Sc4O4I3Br in Cm by r2SCAN+D3(BJ) (remark: doubtful: the cell and its end members may not have kept one structure) → ΔE_mix vs. C2/m ScOI and C2/m ScOBr -6.062 meV atom⁻¹